C migration toward the Al-terminated (100) face of RuAl from below, 1.4 C/nm², most stable site at 2.15–4.3 Å depth → most stable site at depth ≤ 2.15 Å
functional: RPBE + harmonic transition-state theory on rescaled rev-vdW-DF2 geometries and vibrations
remark: not checked against measurements
log10 k (k in s⁻¹) at 200 °C: -8.5
log10 k (k in s⁻¹) at 300 °C: -4.7
log10 k (k in s⁻¹) at 400 °C: -2.1

polar orthorhombic (Pca21) ZrO2 with Sc on 6.25% of the cation sites and F on 3.12% of the anion sites, stress-free, one quasi-random Zr30Sc2O62F2 cell, uniform polarization reversal with oxygen crossing the cation planes, through Pbcm
functional: r2SCAN
remark: not checked against measurements
polarisation switching barrier: 134.9 meV per formula unit
ΔE between final and initial polarization states, E_final − E_initial, with dopants kept on their original sites: 0.0 meV per formula unit
½ΔP on switching, c-axis component: 66.0 μC/cm2

a free-standing (100) film of 4 cation layers cut from tetragonal (P42/nmc) Hf0.5Zr0.5O2, indexed on a 3.6 × 3.6 × 5.2 Å cell, Hf and Zr in alternate planes, bare
functional: r2SCAN+rVV10
remark: not checked against measurements
bulk energy of the parent phase with respect to monoclinic P21/c bulk: 94.5 meV per cation

SiH₄ adsorbate on the clean (111) surface of nickel, coverage 1.20 per nm², reacted: split into SiH3 (on Ni) and H (on Ni), 1 Si-H bond opened
functional: r2SCAN+rVV10
remark: this method missed its lab check
adsorption energy of the reacted state relative to the gas-phase molecule (negative if exothermic): -2.45 eV

regular Zn–O bond near the interface between amorphous InGa₃Zn₂O₈ and amorphous HfO₂ on top of it, 0.3 Å into the amorphous HfO2 from interface 1, total charge 0, reaction: Zn-O + H2O → Zn-OH + H-O
functional: HISS
remark: one path at one site in one model; an end point may not be fully relaxed; not checked against measurements
energy barrier from the initial state to the transition state: 1.20 eV

TiO₂ (anatase, 16 f.u.) with Mg on 1 of the Ti sites and F on 2 of the O sites, relaxed to zero stress, lowest-energy configuration sampled, SG C2, axes as in ideal anatase, a ≤ b
functional: PBEsol
remark: the same calculation in r2SCAN+rVV10 missed its lab check
soft-mode frequency ωs in the a direction: 246 cm⁻¹
soft-mode frequency along the b axis: 246 cm⁻¹
soft-mode frequency (E ∥ c): 319 cm⁻¹
soft-mode fraction of the ionic dielectric constant along a: 0.15
proportion of the ionic dielectric response along b arising from the soft phonon: 0.15
soft-mode fraction of the ionic dielectric constant along c: 0.62

ZrBi (Cmcm), structure optimized with r2SCAN, axes chosen so that c > b > a
functional: r2SCAN + SOC + Boltzmann transport with a constant mean free path
remark: not checked against measurements
transverse ordinary magnetoresistance Δρ/ρ0 (three-axis mean, B × mean free path = 100 T·nm): 2.8 %
transverse ordinary magnetoresistance Δρ/ρ0 (three-axis mean, B × mean free path = 1000 T·nm): 84 %
longitudinal orbital magnetoresistance Δρ/ρ at Bℓ = 100 T nm, averaged over three axes: 0.44 %
longitudinal orbital magnetoresistance Δρ/ρ at Bℓ = 1000 T nm, averaged over three axes: 8.1 %

oxygen-deficient Al-doped rutile TiO₂ (2 Ti-site Al and 1 O vacancy in 16 f.u.), (001) epilayer, +1% biaxial strain, most stable atomic arrangement identified, sp. gr. Cm
functional: r2SCAN+rVV10
remark: not checked against measurements; the rutile cell can't hold a distortion that may lower it
average length of the bonds to aluminum: 1.907 Å
minimum Al bond distance d_min: 1.861 Å
ECoN(Al): 5.9
largest Al displacement magnitude u_max from ideal positions: 0.07 Å
average length of the bonds to titanium: 1.939 Å
minimum Ti bond distance d_min: 1.746 Å

amorphous Si₃N₄ with surface densities of 4.3 NH₂ and 4.3 NH per nm², reaction [C5H7O2]* + WCl5 → Cl* + [C5H7O2]WCl4 at a full inhibitor layer of acetylacetone (enol) (bound by Hacac + NH2* → C5H7O2* + NH3; 3.4 per nm²), less one molecule per cell,, cell footprint 1.16 nm², gas pressure set to 10 Pa
functional: transition-state theory on optB88-vdW//r2SCAN+rVV10
remark: not checked against measurements; its edge-sharing tetrahedra may be unusually reactive; one patch of a glass that a learned potential made; the slab has a lower form; with estimated vibrations
common logarithm of the forward reaction rate coefficient (per second, from the adsorbed state) at 400 °C: -13.2

the aqueous cleavage of the Ge-O bond of Ge(OH)3-OH by HF, 3 further explicit waters, etchant at 1 mol/L, associative path
functional: ωB97M-V/C-PCM//B3LYP-D4
remark: this method missed its lab check; in ωB97M-V/SMD it lies below a neighboring minimum, so is no barrier from that side
Gibbs energy ΔG of transition state 2 (transfer of hydrogen) relative to the infinitely separated reactants at 25 °C: 7.2 kJ/mol

amorphous In-Ga-Zn oxide (In:Ga:Zn = 1:1:2), O atom (bonded to 2 In and 2 Zn; 3.13 Å from the defect) at an O vacancy holding one H (charge -1; as H on metal; the missing O was bonded to 3 In and 1 Zn; nearest metals Zn at 1.9 Å, In at 2.2 Å, In at 2.6 Å, In at 3.1 Å and Zn at 3.7 Å)
functional: r2SCAN
remark: such values missed their lab check; a learned potential made the glass; metals trap two of the electrons, and in HSE06 such forms are almost never as stable as charge +1; includes a lasting rearrangement of the glass
oxygen-17 quadrupolar coupling C_Q: -2.25 MHz
asymmetry parameter η of the electric field gradient tensor: 0.68

rearranged form of bare monoclinic HfO2(001), recoil ejection of Hf from the surface, PKA: Hf with 5 Hf–O bonds to the surface, depth from topmost atom: 0.92 Å, E_PKA = 15.09 eV, direction: outward normal, cell: 1.06 nm², temperature: 0 K, one trajectory
functional: r2SCAN molecular dynamics
remark: may be off, as the trajectory didn't conserve energy well
strongest attractive force pulling the hafnium atom back towards the surface: 5.57 eV/Å
height gained by the hafnium atom at the force maximum: 2.37 Å
HfO₂ exit angle relative to the normal as it clears the surface: 23 deg
lateral kinetic energy of HfO₂ as it clears the surface: 0.27 eV
kinetic part of the HfO₂ rovibrational energy at escape: 0.40 eV
instantaneous kinetic energy of the substrate atoms as the HfO₂ breaks clear: 1.55 eV

amorphous SiO2 with 4.1 OH per nm², band of the bend of OH bonded to Si (mixed with the Si-O stretch of OH bonded to Si; the 3rd highest in wavenumber of 3 such; 2 modes per cell) at the reacting site before the step O-H* + SiH3(NiPr2) → O-SiH3* + HNiPr2, 1.5 nm² cell
functional: r2SCAN+rVV10
remark: not checked against measurements; one small patch, and a learned potential made the glass; less sure, as it couples to atoms that were held
absolute IR intensity A per cell (E-field perpendicular to the surface): 78 km/mol

the reaction IrCl* → Ir* + Cl* on Ir(111) precovered with 7.8 CO per nm², 1.03 nm² cell
functional: rev-vdW-DF2
remark: the layer rearranges into a higher form than its reference, and a lower one may exist
stretched Ir-Cl bond length in the TS geometry (bond breaking): 3.16 Å
magnitude of the TS imaginary frequency with the slab atoms held fixed: 72 cm⁻¹
Q_ads^TS (Bader, net): -0.30 e
zero-point energy correction to the forward activation energy: -0.01 eV

H₁₂Si₁₀₈ model of a-Si:H with 10% H, reaction Si-Si + HF → Si-F + H-Si of one molecule with one Si-Si bond, for cleavage of one 2.49 Å bond selected for a low saddle-point energy, between the attacked Si (bonded to 4 Si) and the leaving Si (bonded to 4 Si, at 82°, 111° and 132° to the bond)
functional: r2SCAN on r2SCAN+rVV10 geometries
remark: the same calculation in r2SCAN+rVV10 missed its lab check on reaction energies; a learned potential made the glass; some cells of the glass have a lower form
energy of reaction from the separated gas molecule and glass, negative when energetically favored: -1.54 eV

gaseous SiBr(OMe)2⁻, singlet, anion of: bromodimethoxosilicon
functional: ωB97X-D3(BJ)
distance between Si and Br: 2.551 Å
shortest centre–ligand Si–O bond distance: 1.686 Å
longest Si(center)–O(ligand) distance: 1.713 Å
smallest Br–Si–O bond angle: 94 deg
θ_max(Br–Si–O): 98 deg
∠O–Si–O: 98 deg

hexagonal GaN, vacancy on the Ga sublattice, q = -3, without phonon-carrier scattering, orientational average
functional: PBEsol (partly with r2SCAN force constants) + T-matrix and Boltzmann transport
remark: the same calculation in r2SCAN missed its lab check on dopants that give free carriers; the defect's scattering is probably a little low; a lower structure may have been missed; this charge state may not be the stable one
n_defect for a 10% reduction in κL at room temperature: 3.8e+18 cm⁻³
n_defect for a 50% reduction in κL at room temperature: 5e+19 cm⁻³

aqueous Si–Ge oxidation reaction between H₂O₂ and the SiH₂(OH)–GeH₃ molecular cluster model of SiGe, 3 additional explicit water molecules, 1 M etchant, stepwise oxidation
functional: PBE0-D3(BJ)/SMD//B3LYP-D4
remark: this method missed its lab check; ωB97M-V's barriers for Ge and SiGe are far above those from measured etch rates
Gibbs free energy barrier at 25 °C (largest rise from the reactants or any preceding minimum): 79.6 kJ/mol
log10 of the reaction rate per bond in 1/s from the Eyring equation at 25 °C with 1 M etchant: -1.2

zincblende SiC, Cu atom occupying a Si lattice site (Cu_Si)
functional: DD-RSH-CAM
remark: this method missed its lab check
highest stable charge state: 1 e
minimum stable charge q_min: -2 e

bare monoclinic WO3(001), ordered monolayer of the thiol C4H10S (R-SH → RS* + H*, R = butyl, H* on a surface anion), 3.69 molecules per nm², 2 per cell
functional: BEEF-vdW on rev-vdW-DF2 geometries
remark: not checked against measurements; protons moved, so the layer isn't quite the equation's product
ΔE_rxn per molecule (vs uncoated surface + gas, negative if favourable): -0.80 eV

the reaction Al(acac)Cl* → Al(acac)* + Cl* on Al/Sc-terminated Al3Sc(111), acac: acetylacetonate
functional: rev-vdW-DF2
remark: an earlier saddle may be higher
stretched Al-Cl bond length in the TS geometry (bond breaking): 3.21 Å
magnitude of the TS imaginary frequency with the slab atoms held fixed: 40 cm⁻¹
Q_ads^TS (Bader, net): -0.92 e
zero-point energy correction to the forward activation energy: -0.02 eV

ScAl₇N₈ (Cm), Co interstitial (Coᵢ), alloy with an ordered atomic arrangement
functional: HSE06
remark: a lower state may be missing; less sure for a partly filled d or f shell; the host's gap may be too narrow; this method missed its lab check
acceptor level (0/-1) above Ev: 4.73 eV
acceptor level (0/-1) below Ec: 0.65 eV

hydrogen transfer from adsorbed SiH₃OCH(CH₂N(CH₃)₂)(CH₃) to the Ni/Si-terminated NiSi(111) surface leaving adsorbed SiH₂OCH(CH₂N(CH₃)₂)(CH₃)
functional: harmonic transition-state theory on RPBE//rev-vdW-DF2
remark: the saddle has no imaginary mode on a rigid slab; it probably has a faster way to split; DFT didn't follow the whole path
log10 kb (s⁻¹ per site, unit coverages) at 300 °C: 0.9
log₁₀ of the surface reaction probability per collision from the gas phase at 300 °C: -14.7

HI* dissociation to H* and I* on the Co(0001) surface
functional: RPBE//rev-vdW-DF2
remark: no saddle was found on the path; the top lies below the separated reactants or products
proposed-path barrier height above the adsorbed initial state: -0.04 eV
highest energy on the proposed pathway, relative to the vapour-phase reactant: 0.01 eV